First-principles data

- SnSi2 (space group P6/mmm): PET-MAD-S 1.6 (machine-learned potential) (remark: doubtful: it relaxed to a cell whose proportions differ from the given one's by over 8%) total energy with respect to the Pm structure 470.2 meV atom⁻¹